Simulation summary

r²SCAN predicts that Al segregated at the Σ3 (112)[1-10] symmetric tilt grain boundary in fcc Rh (energetically preferred site, 0.71 nm² of boundary area per solute atom) has a d_min(Al-Rh) at the Al solute of 2.57 Å, a Bader charge of the Al solute of 2.12 e and a Voronoi volume VV of solute Al of 13.6 Å³.